rSCAN gives ordered Si0.5Sn0.25Ge0.25 (space group Pmm2) a calculated widest gap near the Fermi level of 0.426 eV and a calculated gap between filled and empty levels of 0.426 eV.
HSE06@PBE gives Sb on the Zr site (Sb_Zr) in tetragonal zirconia (on 1 of 8 sublattice sites) a calculated widest gap near the Fermi level of 2.513 eV, a calculated gap between filled and empty levels of 0.977 eV, a net spin moment of the cell of 1 μB and a largest spin moment on one atom of 0.213 μB. As measured, undoped ZrO2 (tetragonal, P42/nmc) has a band gap of 5.8 eV.